Simulation summary

We ran RPBE on an aluminum monovacancy complexed with an interstitial carbon atom in Zr3Al in Pm-3m, no. 221 (remark: not checked against measurements; probably only metastable against splitting into two defects) and found that its formation energy relative to the most stable C site in the extreme Zr-rich limit, where a native defect has zero formation energy is 2.23 eV, its formation energy relative to the most stable C site in the extreme Al-rich limit, where a native defect has zero formation energy is 3.41 eV and its relative formation energy of C (most stable site = 0) at chemical potentials midway between the two limits is 2.82 eV.